Simulation summary

SCAN gives rhombohedral MgPt2In3 [R3m] a calculated E_g of 0.00 eV.
GFN1-xTB (tight binding) gives rhombohedral Ge2Si3 [R3m] (under biaxial strain of +2% in the (0001) plane) a volume of 23.5 Å³/atom.
r²SCAN predicts that Cd4HgS5 [Imm2] has a volume of 25.5 Å³/atom.
MACE-MPA-0 (machine-learned potential) predicts that tetragonal PbGeTi2O6 [P4/mmm] has a volume of 12.2 Å³/atom.
In experiments on CdTe (F-43m), the bulk modulus is 42 GPa (zincblende). r2SCAN+D4 predicts that sphalerite-type cadmium(II) telluride has an incompressibility of 42 GPa.
PBE+U gives rhombohedral Li2VNbO6 [R-3] (remark: doubtful) a conduction-band effective mass of 0.59 m_e.
GGA-PBEsol predicts that tetragonal MoGeSi [I4mm] (under biaxial strain of -2.4% in the (110) plane) has a cell length a of 3.221 angstrom, a unit-cell parameter c of 7.816 angstrom, a crystal density of 8.057 g/cc, a mean nearest-neighbour distance of 2.566 angstrom, a shortest bond length from Si to its first coordination sphere of 2.566 angstrom and a largest Si–ligand distance in the first coordination shell of 2.676 angstrom.
r2SCAN+D3(BJ) predicts that rhombohedral BiSb3Se3Te3 [R3m] (under biaxial strain of -1.5% in the (001) plane) has a cell length a of 4.115 angstrom, a unit-cell parameter c of 61.10 angstrom, a crystal density of 6.638 g/cc, a mean nearest-neighbour distance of 2.944 angstrom, a shortest bond length from Bi to its first coordination sphere of 3.010 angstrom and a largest Bi–ligand distance in the first coordination shell of 3.069 angstrom.
r2SCAN+rVV10 gives orthorhombic TlAg2I3 [Cmcm] (remark: doubtful: it includes the strain energy of another functional's geometry) a ΔE_f of -0.58 eV/atom.
Measurements on GeO2 (amorphous) at ambient pressure find an optical gap of 5.63 eV. HSE gives tetragonal germanium(IV) oxide [P41212] (under 4 GPa pressure) a calculated E_g of 5.32 eV.
GGA-PBE predicts that Si2GeSn [R3m] has a lowest zone-centre optic mode frequency (negative when imaginary) of 73.57 cm^-1.
GFN1-xTB (tight binding) gives Co2Ni2GeSi3 [Pm] (+2.4% biaxial strain in the (001) plane) a volume of 13.1 Å³/atom.
GGA-PBE predicts that orthorhombic WRuIr2 [Pmm2] (+1% strain applied along the [001] axis) has a density of states N(E) averaged over approximately E_F ± 0.2 eV of 0.601 states/eV per atom, a mean magnitude of the group velocity on the Fermi surface of 4.893 10⁵ m/s, a ΔE vs. the undeformed cell of 2.224 meV/atom and a stress along the uniaxial loading direction (positive for tension) of 4.911 GPa.
GGA-PBE predicts that monoclinic Ir3Co2Al5 [C2/m] has a volume of 13.0 Å³/atom.
GGA-PBE predicts that tetragonal Ba2BiTaO6 [P4/mmm] (same cell size and shape as Sr2BiTaO6) (remark: doubtful) has a density of states N(E) averaged over approximately E_F ± 0.2 eV of 0.103 states/eV per atom.
DFT-LDA predicts that monoclinic AlGaPAs [Pm] has a ΔE_f of -0.44 eV/atom.
GGA-PBE gives tetragonal HgInGaTe4 [I-4] (under biaxial strain of +0.75% in the (001) plane) a (001) out-of-plane strain of -0.805 %.
GGA-PBEsol gives orthorhombic Al3PAs2 [Cmc21] a v_L (polycrystal) of 6.291 km s⁻¹, a polycrystalline transverse sound velocity of 3.485 km s⁻¹ and a Θ_D (elastic) of 412.5 K.
HSE gives monoclinic Mo2S3Se [P21/m] (remark: doubtful: it includes the strain energy of another functional's geometry) a relative energy vs. Pmm2 ordering of -1.474 meV/atom.
In the lab, unstrained SbI3 (R-3) shows a band gap of 2.3 eV. HSE06@PBE gives rhombohedral SbI3 [R-3] (+3% biaxial strain in the (0001) plane) a calculated E_g of 2.52 eV.
GGA-PBE predicts that monoclinic MgCdPb2O4 [Pm] (+5.4% shear, axes [001] and [010]) has a mean nearest-neighbour distance of 2.104 angstrom, a shortest bond length from O to its first coordination sphere of 1.942 angstrom and a largest O–ligand distance in the first coordination shell of 2.380 angstrom.
DFT-LDA gives NiAl5 [C2/m] (remark: doubtful: it includes the strain energy of another functional's geometry) a ΔE_f of -0.15 eV/atom.
r²SCAN gives tetragonal ThRh2Si2 [I4/mmm] (under biaxial strain of +1.2% in the (100) plane) a volume of 17.3 Å³/atom.
GGA-PBE gives monoclinic GeSi2N4 [P21/m] (under biaxial strain of -0.5% in the (100) plane) a cell length a of 7.801 angstrom, a unit cell dimension b of 2.968 angstrom, a unit-cell parameter c of 7.780 angstrom, a crystal density of 3.913 g/cc, a mean nearest-neighbour distance of 1.754 angstrom and a shortest bond length from N to its first coordination sphere of 1.737 angstrom.